Calculated properties

Formula, Space group, System, Functional, Electronic density of states near the Fermi level (within about 0.2 eV) [states/eV per atom]
CaCu2Al, R3m, "(11-20) surface, 6.3 Å film", r²SCAN, 0.486